Task: estimate the SevenNet-0 (machine-learned potential) result for Pb<sub>2</sub>HfZrO<sub>6</sub> (P4/mmm, No. 123) (at 5 GPa).
Answer: volume per atom 14.2 Å3/atom